Simulation summary

When Sr4AuN (space group I41/a) is calculated with r²SCAN, the states at the Fermi level is 0.38 per eV per atom. We ran r2SCAN+rVV10 on Ca5PbTe6 (space group No. 12) and found that its nearest neighbours (Ca–Te) is 3.15 Å and its nearest neighbours (Pb–Te) is 3.23 Å. We ran r²SCAN on V2FeAl (space group I4/mmm) and found that its net magnetic moment is 0.67 μB per atom. When CaYIrGa (space group No. 38) is calculated with r²SCAN, the width of hyperbolic range is 0.00 eV and the mean interband ε2 from 800 to 2500 nm is 38. When Mg3In11 (space group No. 71) is calculated with r²SCAN, the mean Bader charge (Mg) is 1.36 e and the mean Bader charge (In) is -0.37 e. We ran r²SCAN on Ti3Nb3Sb2 (space group No. 155) and found that its mean Bader charge (Ti) is 0.99 e, its mean Bader charge (Nb) is -0.02 e and its mean Bader charge (Sb) is -1.45 e. When LiTcF5 (space group No. 15) is calculated with r²SCAN, the net magnetic moment is 0.00 μB per atom. We ran r²SCAN on Y4NiPt3 (space group No. 6) and found that its formation energy is -1.11 eV per atom. We ran r²SCAN on Pt4Zn5Ga2 (space group No. 10) and found that its interband ε2 (3 eV) is 8.3 and its interband ε2 (5 eV) is 9.0. We ran r²SCAN on Ti3NbIn2C2 (space group No. 156) and found that its plasma frequency is 2.77 eV, its rms Fermi velocity is 4.14 ×10⁵ m/s, its resistivity times mean free path is 29.5 ×10⁻¹⁶ Ω m², its lowest plasma frequency is 1.67 eV, its highest plasma frequency is 3.18 eV and its resistivity times mean free path along best axis is 21.8 ×10⁻¹⁶ Ω m². We ran r²SCAN on margarite (CaAl4Si2O10(OH)2) and found that its calculated band gap is 5.50 eV. We ran HSE06 on CsTlCuCl4 (space group No. 11) and found that its calculated band gap is 2.00 eV. We ran r²SCAN on YbCu4In (space group F-43m) and found that its interband ε2 (3 eV) is 12 and its interband ε2 (5 eV) is 4.7. When Pd5Al2Si (space group Pbam) is calculated with r²SCAN, the mean Bader charge (Pd) is -0.91 e, the mean Bader charge (Al) is 1.83 e and the mean Bader charge (Si) is 0.89 e. When ZrFePd6 (space group No. 123) is calculated with r²SCAN, the absorption of a small sphere in water (400 to 700 nm) is 8.9 μm²/μm³ and the absorption of a small sphere in water (700 to 1350 nm) is 3.3 μm²/μm³. When CaLaPtGa (space group Amm2) is calculated with r²SCAN, the plasma frequency is 3.28 eV, the rms Fermi velocity is 3.94 ×10⁵ m/s, the resistivity times mean free path is 19.3 ×10⁻¹⁶ Ω m², the lowest plasma frequency is 2.71 eV, the highest plasma frequency is 3.60 eV and the resistivity times mean free path along best axis is 16.3 ×10⁻¹⁶ Ω m². When Sc2MgPt9 (space group P4/mmm) is calculated with r²SCAN, the states at the Fermi level is 0.78 per eV per atom. We ran r²SCAN on BaPt3P3 (space group Pm-3n) (remark: elastically unstable) and found that its density is 9.37 g/cm³. We ran r²SCAN on Y3Mg2Au4 (space group Amm2) and found that its nearest neighbours (Mg–Au) is 2.69 Å, its nearest neighbours (Au–Au) is 2.97 Å and its nearest neighbours (Y–Au) is 3.05 Å. When C19H20INO3 (space group P1) is calculated with r2SCAN + SOC, the valence spin splitting is 0.00 meV and the conduction spin splitting is 0.00 meV. When Sr3Ag3Ga8 (space group No. 71) is calculated with r²SCAN, the elastic constant (C11) is 117 GPa, the elastic constant (C12) is 45.3 GPa, the elastic constant (C13) is 29.8 GPa, the elastic constant (C22) is 87.3 GPa, the elastic constant (C23) is 45.2 GPa and the elastic constant (C33) is 99.8 GPa. When monoclinic InPO4·2H2O is calculated with HSE06, the calculated band gap is 6.04 eV. When LaYGa2 (space group No. 38) is calculated with r²SCAN, the interband ε2 (3 eV) is 12 and the interband ε2 (5 eV) is 9.4. When AgTa3O8 (space group Ibam) is calculated with r²SCAN, the volume is 11.1 Å³ per atom. We ran r2SCAN+rVV10 on Au2SiTe3 (space group No. 9) and found that its electron density of states mass is 1.7 m_e, its effective density of conduction states at 300 K is 5.5e+19 per cm³, its distance to the next conduction band is 0.01 eV, its hole mass is 0.95 m_e, its hole density of states mass is 3.5 m_e and its effective density of valence states at 300 K is 1.6e+20 per cm³. When La5Mg (space group No. 189) is calculated with r²SCAN, the width of hyperbolic range is 0.00 eV and the mean interband ε2 from 800 to 2500 nm is 62. When BaAg12 (space group No. 139) is calculated with r²SCAN, the mean Bader charge (Ba) is 1.31 e and the mean Bader charge (Ag) is -0.11 e. We ran r²SCAN on In3Ga (space group No. 59) and found that its colour CIELAB (L*) is 94, its colour CIELAB (a*) is 0.00, its colour CIELAB (b*) is -1 and its colour CIELAB (C*) is 1. We ran r²SCAN on Y6Rh5Pt (space group No. 65) and found that its permittivity at 633 nm (ε1) is -5.7 and its permittivity at 633 nm (ε2) is 9.1. When YFeSn2 (space group P-1) is calculated with r²SCAN, the field gradient Vzz (Y) is 1.62 ×10²¹ V/m², the field gradient's asymmetry (Y) is 0.46, the field gradient Vzz (Fe) is 3.38 ×10²¹ V/m² and the field gradient's asymmetry (Fe) is 0.89. We ran r²SCAN on Ta7Ru6B8 (space group P6/m) and found that its interband ε2 (0.5 eV) is 46, its interband ε2 (0.75 eV) is 37, its interband ε2 (1 eV) is 34, its interband ε2 (1.25 eV) is 32, its interband ε2 (1.5 eV) is 31 and its interband ε2 (2 eV) is 29. We ran r2SCAN+U on Sr2Fe2F10·H2O (space group No. 64) and found that its distance to the next valence band of its spin is 0.00 eV.